Computed values

reaction AlCpCl* → AlCl* + (Cp)* on Al-terminated Al3Ta(110) | RPBE//rev-vdW-DF2 (remark: this method puts whole depositions too far uphill) | energy of reaction with all species adsorbed separately 0.39 eV
amorphous Al2O3 with 7.2 OH per nm², reaction [C3H4F3S]* + MoO2Cl2 → Cl* + [C3H4F3S]MoO2Cl at a full inhibitor layer of CF3C2H4SH (bound by CF3C2H4SH + OH* → C3H4SF3* + H2O; 2.7 per nm²), less one molecule per cell,, 1.11 nm² cell | rev-vdW-DF2//r2SCAN+rVV10 (remark: not checked against measurements; one patch of a glass that a learned potential made; other bonds change too; the slab has a lower form) | net reaction energy with reactants and products at infinite separation -0.11 eV